First-principles data

| Crystal | Symmetry | System | Theory | Remark | Result |
|---|---|---|---|---|---|
| orthorhombic CdNbVO6 | Amm2 | - | SG4 | - | Hill shear modulus 12.41 GPa; polycrystalline Young's modulus (Hill) 34.84 GPa; highest zone-center phonon frequency of the computed cell 1080 cm^-1; VRH Poisson's ratio 0.404; longitudinal sound velocity vl (polycrystalline) 4.691 km/s; polycrystalline shear wave velocity 1.887 km/s |
| tetragonal MgY2Cu2 | P4/mbm | (100) surface, 11.4 Å thick film | HSE06 | doubtful | average DOS within approximately ±0.2 eV of the Fermi level 0.664 states/eV per atom |